Simulation summary

Fe4MnTiSi2 (space group R-3m, rhombohedral) by DFT (r2SCAN) -> volume 11 Å³ per atom
V2PTe2 (space group R-3m) by r2SCAN+rVV10 -> volume 21 Å³ per atom
CaMg2F6 (space group C2/m) by r2SCAN0 -> volume 13 Å³ per atom
C16H17O2N (space group P21, monoclinic) by r2SCAN+D4 -> volume 8 Å³ per atom